DFT results

r2SCAN predicts that a neutral arsenic antisite on the phosphorus site in tetragonal Pd<sub>2</sub>SrAsP (space group I4mm) (supercell of 25 atoms) has a density of states N(E) averaged over approximately E<sub>F</sub> ± 0.4 eV of 0.399 states/eV per atom.

PBE predicts that a boron dopant on a carbon site in rhombohedral Zr<sub>2</sub>CN (space group R-3m) (sublattice concentration 1/7) has a density of states N(E) averaged over approximately E<sub>F</sub> ± 0.4 eV of 0.251 states/eV per atom.

LAK gives trigonal GaIn<sub>2</sub>As<sub>2</sub>Sb (space group P3m1) a density of states N(E) averaged over approximately E<sub>F</sub> ± 0.4 eV of 0.042 states/eV per atom.

r2SCAN predicts that tetragonal hafnium tantalum carbide Hf<sub>3</sub>TaC<sub>4</sub> (space group P4/mmm) has a density of states N(E) averaged over approximately E<sub>F</sub> ± 0.4 eV of 0.189 states/eV per atom.

PBEsol gives a tin dopant on an antimony site in permingeatite (Cu<sub>3</sub>SbSe<sub>4</sub>) (sublattice concentration 1/4) a density of states N(E) averaged over approximately E<sub>F</sub> ± 0.4 eV of 0.386 states/eV per atom.

r2SCAN gives a neutral germanium antisite on the platinum site (next to 2 Ge, 6 Pt and 2 Si) in monoclinic Pt<sub>8</sub>GeSi<sub>3</sub> (space group C2/m) (supercell of 24 atoms) a density of states N(E) averaged over approximately E<sub>F</sub> ± 0.4 eV of 0.341 states/eV per atom.

LDA predicts that a neutral Ag vacancy in AgGaO2 (space group P3m1) (36-atom cell) (remark: doubtful) has a density of states N(E) averaged over approximately E<sub>F</sub> ± 0.4 eV of 0.253 states/eV per atom.

r2SCAN predicts that a tellurium dopant on an antimony site (site 3 of 5) in rhombohedral indium gallium antimonide In<sub>4</sub>GaSb<sub>5</sub> (space group R3m) (5% Te doping) has a density of states N(E) averaged over approximately E<sub>F</sub> ± 0.4 eV of 0.088 states/eV per atom.